Calculated properties

With DD-r²SCAN, we obtain for a substitutional Cu impurity at the Ga site in zinc-blende GaP (minimum-energy configuration at every charge state) (remark: not checked against measurements) a (0/-1) acceptor level above the valence band of 0.37 eV, a ∂(ε(0/-1) − E_VBM)/∂P of -1 meV/GPa and a pressure coefficient of EC − ε(0/-1) of -16 meV/GPa. In experiments on GaP (F-43m), the defect level above the valence band is 0.5 eV (for Cu, acceptor, neutral to singly ionized, substitutional metal site).
With hybrid DFT (HSE06), we obtain for a F interstitial defect in baddeleyite-type HfO2 (total magnetic moment 1 μB for q = 0 and 0 μB for q = -1, metastable configuration at q = 0) a (0/-1) acceptor level above the valence band of 1.23 eV and a (0/-1) acceptor level below the conduction band of 4.49 eV.